First-principles data

We ran r2SCAN on scandium gallium oxide (Sc$_{3}$Ga$_{5}$O$_{12}$) (Ia$\bar{3}$d) and found that its density-of-states mass of the electrons is 0.77 mₑ, its electron mass in the lightest direction is 0.89 mₑ, its electron mass in the heaviest direction is 0.89 mₑ, its electrons' distance to the next band at their edge is 0.23 eV, its density-of-states mass of the holes is 8.24 mₑ and its hole mass in the lightest direction is 4.74 mₑ. When orthorhombic CrO$_{3}$Sm is calculated with r2SCAN (remark: 4f levels left out), the calculated band gap is 2.51 eV. We ran r2SCAN on cobalt aluminum silicide (Co$_{3}$Al$_{2}$Si$_{4}$) (P$\bar{3}$m1) and found that its share of sunlight that a flat surface absorbs is 37 %, its plasmonic quality −ε1/ε2 at 633 nm is 0.66, its reflectance at 633 nm is 60 %, its transmittance of daylight through a film 10 nm thick is 44 %, its contrast of the reflectance between polarisations at 633 nm is 1 points and its ratio of the second-greatest to the greatest of the three principal plasma energies is 1. We ran r2SCAN on Sr3Ta2O8 (Pm) (remark: without LO-TO splitting) and found that its highest zone-center phonon is 797 cm-1. When calcium nitride (Ca$_{2}$N) (P$\bar{3}$m1) is calculated with r2SCAN, the density is 2.17 g/cm³, the cohesive energy is 3.88 eV/atom and the states at Fermi level is 0.25 per eV per atom. We ran r2SCAN on Ba$_{3}$H$_{2}$I$_{2}$Te (I4mm) and found that its density is 4.71 g/cm³, its energy above competing phases is 68 meV/atom and its cohesive energy is 3.49 eV/atom. When AsNdOZn (P4/nmm) is calculated with r2SCAN, the density is 6.78 g/cm³ and the energy above competing phases is -92 meV/atom. When the Zr-Ga compound Zr$_{11}$Ga$_{5}$ (I422) is calculated with PBE, the density is 6.79 g/cm³, the energy above competing phases is 82 meV/atom, the cohesive energy is 5.44 eV/atom and the states at Fermi level is 1.41 per eV per atom. We ran HSE06 on As4BrNaO6 (C2/m) and found that its calculated band gap is 4.28 eV. When hafnium osmium silicide (HfOsSi) (Pnma) is calculated with r2SCAN, the volume is 15.8 Å³/atom. We ran r2SCAN on CsP3Zn4 (P4/mmm) and found that its density is 4.72 g/cm³, its energy above competing phases is -46 meV/atom and its cohesive energy is 2.51 eV/atom. We ran r2SCAN with independent particles and vdW-DF3-opt2's gap on SSeSnSr (I$\bar{4}$m2) and found that its electronic permittivity by independent particles is 13.11 and its spread of the onset of absorption between polarisations is 1.08 eV. When GaSeCl (Pnnm) is calculated with r2SCAN+rVV10, the density-of-states mass of the electrons is 0.34 mₑ, the electron mass in the lightest direction is 0.20 mₑ, the electron mass in the heaviest direction is 0.54 mₑ, the electrons' distance to the next band at their edge is 0.57 eV, the density-of-states mass of the holes is 4.63 mₑ and the hole mass in the lightest direction is 1.30 mₑ. We ran r2SCAN+rVV10 on strontium tin arsenide (SrSn$_{2}$As$_{2}$) (P6$_{3}$mc) and found that its density is 5.53 g/cm³ and its cohesive energy is 3.62 eV/atom. Measurements on BaF2 (Fm-3m) find a formation enthalpy of -286.9 kcal/mol (single crystal, 298 K). When cubic BaF$_{2}$ (Fm$\bar{3}$m) is calculated with r2SCAN+rVV10, the formation energy is -4.22 eV/atom. We ran HSE06 on FLuO$_{3}$Se (P2$_{1}$/m) and found that its volume is 16.1 Å³/atom. We ran PBE on the Ti-Cr-Re compound TiCrRe$_{2}$ (Fm$\bar{3}$m) (wavelength: 633, thickness: 10) and found that its least plasma energy over polarisations is 3.91 eV, its reflectance at 633 nm is 64 %, its plasmonic quality −ε1/ε2 at 633 nm is 0.10, its lightness L* is 83, its redness a* is 1 and its yellowness b* is 3. We ran DD-r2SCANH with spin-orbit coupling on cesium sodium lanthanum bromide (Cs$_{2}$NaLaBr$_{6}$) (I4/m) and found that its excess of the least direct gap over the band gap by DD-r2SCANH is 0.00 eV. We ran r2SCAN on GaO$_{8}$P$_{2}$Sb (C2) and found that its calculated least direct gap is 4.61 eV. We ran r2SCAN+rVV10 on strontium platinum silver phosphide (Sr$_{2}$PtAgP$_{2}$) (Pmma) and found that its density is 6.69 g/cm³, its energy above competing phases is 24 meV/atom, its cohesive energy is 4.42 eV/atom and its states at Fermi level is 0.16 per eV per atom. When lanthanum iron fluoride (LaFeF$_{6}$) (P3) is calculated with r2SCAN+U, the volume is 13.9 Å³/atom. When lanthanum palladium silicide (LaPd$_{2}$Si$_{2}$) (I4/mmm) is calculated with r2SCAN, the density is 7.38 g/cm³ and the states at Fermi level is 0.46 per eV per atom. We ran r2SCAN on La$_{7}$Li$_{4}$O$_{24}$Sb$_{5}$ (R3) and found that its volume is 12.8 Å³/atom. We ran the Bethe-Salpeter equation (on r2SCAN's bands) on H$_{6}$N$_{3}$Y (R3c) and found that its binding energy of the lowest singlet exciton by the Bethe-Salpeter equation is 0.690 eV, its height of the first bright exciton above the lowest singlet is 0.000 meV, its separation of the lowest singlet from the first that isn't dark is 0.000 meV, its total oscillator strength of the first bright exciton is 2.45 per nm³, its best-polarised oscillator strength of the first bright exciton is 7.3 per nm³ and its height of the lowest singlet exciton above the lowest triplet is 95.3 meV. When BiClI$_{2}$ (C2/m) is calculated with r2SCAN, the magnetic moment is 0.00 μB/atom. When Mo2Sb3BO12 (C2/c) is calculated with r2SCAN, the density is 5.41 g/cm³, the energy above competing phases is 118 meV/atom and the cohesive energy is 5.06 eV/atom. When potassium yttrium telluride (KYTe$_{2}$) (R$\bar{3}$m) is calculated with r2SCAN+rVV10, the static dielectric constant is 11.4. In the lab, Al2CdSe4 (I-4) shows a density of 4.54 g/cm³ (defect chalcopyrite). We ran r2SCAN on defect chalcopyrite Al$_{2}$CdSe$_{4}$ (I$\bar{4}$) and found that its density is 4.39 g/cm³, its energy above competing phases is -38 meV/atom and its cohesive energy is 3.60 eV/atom. When rubidium fluoride (RbF$_{3}$) (Cmcm) is calculated with r2SCAN+rVV10, the formation energy is -1.59 eV/atom. We ran r2SCAN on copper zinc chloride (Cu$_{2}$ZnCl$_{4}$) (I$\bar{4}$2m) and found that its electronic permittivity is 3.73. When rubidium sodium titanium oxide (RbNaTiO$_{3}$) (C2/c) is calculated with r2SCAN+rVV10, the magnetic moment is 0.00 μB/atom. When Cl$_{4}$Cs$_{2}$H$_{2}$Si (I4/mmm) is calculated with HSE06, the calculated band gap is 5.59 eV.